Compound  Space group  Case  Theory  Theoretical energy band gap [eV]
tetragonal GaAl6BN8  P-4m2  -1% biaxial strain in the (001) plane  DFT-PBEsol  3.08